{"compound": "MgLa2Ni3Sb4", "space_group": "P-4m2", "system": "V_Ni (q = 0) (5-fold site), 30-atom simulation cell, with respect to the elemental phases", "method": "LDA", "remark": "doubtful: it includes the strain energy of another functional's geometry", "formation energy [eV]": 0.37}
{"compound": "Ba2HfSe4", "space_group": "P21/m", "system": "Zr_Hf, sublattice concentration 1/4", "method": "DD-RSH-CAM", "theoretical widest gap near the Fermi level [eV]": 3.680, "theoretical gap between filled and empty levels [eV]": 3.680}
{"compound": "(010) Sr2Zn3O5 surface", "space_group": "Immm", "system": "film thickness 4.2 Å", "method": "LDA", "remark": "doubtful: it includes the strain energy of another functional's geometry", "surface energy [J/m²]": 1.16}
{"compound": "LaIr2PdAl4", "space_group": "R-3m", "method": "PET-OMAD-S (machine-learned potential)", "formation energy [eV per atom]": -0.79}
{"compound": "Cu2CdSnBi2", "space_group": "P-4m2", "method": "r2SCAN", "remark": "doubtful", "density of states within about 0.4 eV of the Fermi level [states/eV per atom]": 0.326, "energy of mixing from CuSnBi and CuCdBi in the F-43m structure [meV/atom]": 8.339}
{"compound": "(010) RbTlCdSe2 surface", "space_group": "C2/m", "system": "film thickness 4.4 Å", "method": "r2SCAN", "ionization potential [eV]": 4.09}
{"compound": "YCu4P2", "space_group": "P42/mnm", "system": "Cu_Y (q = 0), supercell of 28 atoms", "method": "HISS", "density of states within about 0.4 eV of the Fermi level [states/eV per atom]": 0.154}
{"compound": "gadolinium disilicate", "space_group": "C2/m", "system": "Sb_Si, sublattice concentration 1/6", "method": "PBE0", "theoretical gap between filled and empty levels [eV]": 2.671, "net spin moment of the cell [μB]": 43, "largest spin moment on one atom [μB]": 6.934}
{"compound": "(001) orthorhombic yttrium nickelate perovskite surface", "system": "film thickness 10.3 Å", "method": "PBEsol+DMFT", "largest lasting moment of a d shell in the paramagnet [μB]": 0.839, "largest instantaneous moment of a d shell [μB]": 1.403, "mass enhancement of the quasiparticles": 4.955}
{"compound": "IrAsTe", "space_group": "P21/c", "system": "(010) surface, 12.3 Å film", "method": "r2SCAN", "mean distance to the nearest neighbour [Å]": 2.491, "distance between the film's outermost nuclei [Å]": 11.07, "shortest distance between two atoms [Å]": 2.357}
{"compound": "Sr2Au4Ge3Sb", "space_group": "C222", "method": "SOGGA", "density of states within about 0.4 eV of the Fermi level [states/eV per atom]": 0.381}
{"compound": "Ta2Se", "system": "neutral Ta vacancy (13-fold site) in a sheet, 54-atom cell", "method": "r2SCAN", "remark": "doubtful", "work function [eV]": 3.90}